DFT results

With r2SCAN+rVV10, we obtain for the reaction Si-C + CH3OH → Si-OCH3 + H-C of one molecule with one Si-C bond in H-containing amorphous SiOCN (11 at.% H, simulated as Si40O40N18C10H14) (at one 1.91 Å bond picked for a low transition state, with the attacked Si bonded to 1 O and 3 C, and the leaving C to 4 Si at angles of 106°, 107° and 122° to the bond, with the molecule beside it, before it reacts) (remark: the glass is a bond-switching model) a Si–C distance (attacked atom to leaving atom) of 1.91 Å, a Si–O distance (attacked atom to the molecule's O) of 4.30 Å, an O–H distance (O from the molecule, H the transferred atom) of 0.97 Å and a r(leaving C···transferred H) of 4.75 Å.